{"formula": "SiTeO4", "sg": "Cmmm, no. 65", "xc": "DFT-PBEsol", "mass density [g/cc]": 5.546, "mean nearest-neighbour distance [Å]": 1.863, "unit-cell edge length a [Å]": 6.662, "lattice constant b [Å]": 6.691, "c lattice constant [Å]": 2.951, "average distance from the Si site to its 6 nearest neighbors [Å]": 1.832}
{"formula": "WNbC (tungsten niobium carbide)", "sg": "P3m1, no. 156", "xc": "DFT-PBEsol", "mass density [g/cc]": 12.32, "mean nearest-neighbour distance [Å]": 2.131, "unit-cell edge length a [Å]": 3.075, "c lattice constant [Å]": 4.753, "average distance from the W site to its 3 nearest neighbors [Å]": 2.114}
{"formula": "SnHg3Se3Te", "sg": "Pm", "xc": "rev-vdW-DF2", "mass density [g/cc]": 7.630, "mean nearest-neighbour distance [Å]": 2.715, "unit-cell edge length a [Å]": 4.876, "lattice constant b [Å]": 4.459, "c lattice constant [Å]": 10.86, "angle between the a and c axes of the conventional cell [°]": 90.24}
{"formula": "Sr2TiZrS6 (strontium titanium zirconium sulfide)", "sg": "P4/mmm, no. 123", "xc": "DFT-PBEsol", "mass density [g/cc]": 3.712, "mean nearest-neighbour distance [Å]": 2.576, "unit-cell edge length a [Å]": 4.853, "c lattice constant [Å]": 9.622, "average distance from the S site to its 2 nearest neighbors [Å]": 2.420}
{"formula": "CuFeMnO4", "sg": "Imma", "xc": "DFT-PBE", "mass density [g/cc]": 5.497, "mean nearest-neighbour distance [Å]": 1.944, "unit-cell edge length a [Å]": 5.690, "lattice constant b [Å]": 5.800, "c lattice constant [Å]": 8.726, "average distance from the Cu site to its 4 nearest neighbors [Å]": 1.989}
{"formula": "intermetallic CdZn2", "sg": "P6/mmm, no. 191", "xc": "DFT-PBEsol", "mass density [g/cc]": 8.002, "mean nearest-neighbour distance [Å]": 2.659, "unit-cell edge length a [Å]": 4.357, "c lattice constant [Å]": 3.069, "average distance from the Cd site to its 14 nearest neighbors [Å]": 2.964}
{"formula": "InAsF4", "sg": "Cmmm", "xc": "DFT-PBEsol", "mass density [g/cc]": 4.067, "mean nearest-neighbour distance [Å]": 2.141, "unit-cell edge length a [Å]": 8.081, "lattice constant b [Å]": 8.146, "c lattice constant [Å]": 3.296, "average distance from the In site to its 6 nearest neighbors [Å]": 2.675}
{"formula": "YBr3 (yttrium bromide)", "sg": "Pm-3m, no. 221", "xc": "DFT-PBE", "mass density [g/cc]": 3.136, "mean nearest-neighbour distance [Å]": 2.792, "unit-cell edge length a [Å]": 5.583, "average distance from the Br site to its 2 nearest neighbors [Å]": 2.792, "lab value": "YBr3 (FeCl3 type, R-3): density 3.95 g/cm³"}